Simulation summary

Within hybrid DFT (HSE06), the (11-20) facet of rhombohedral AuCoO2 (gold cobalt oxide) (R-3m, rhombohedral) (10.0 Å film) (remark: doubtful) is found to have a work function of 5.34 eV. Within DFT (r2SCAN), an I-on-Se substitution in rhombohedral S4Se3Zn7 (R3, rhombohedral) (1 in 6) is found to have a lattice constant a of 10.46 Å, a lattice constant c of 9.638 Å, a mean distance from the doped site to its 4 nearest neighbours of 2.801 Å and a change in volume per atom of 4.152 %. Within HISS, trigonal Cs2SrMnBr6 (cesium strontium manganese bromide) (P-3m1, trigonal) is found to have a net moment of 0.50 μB/atom. Within HISS, Sc2Rh4TlAl (P4/mmm) is found to have a calculated band gap of 0.00 eV. The (100) surface of DyCo2Si2 (I4/mmm) (7.7 Å film) was studied in DFT-PBEsol, where its surface energy equals 2.30 J/m2. Within DFT (r2SCAN), a Ge-on-B substitution in monoclinic BC4CsN4 (C2/c, monoclinic) (1 in 4) is found to have a substitution energy of 4.48 eV. Within r²SCAN+SOC, a Zn-on-Sn substitution in monoclinic Zr5SnSb2 (zirconium tin antimonide) (C2/c, monoclinic) (1 in 4) (remark: doubtful: it includes the strain energy of another functional's geometry) is found to have a substitution energy of 0.05 eV. Within DFT (r2SCAN), the (110) surface of Ti3Fe4Ga (P4/mmm) (8.2 Å film) (remark: doubtful) is found to have a work function of 4.51 eV.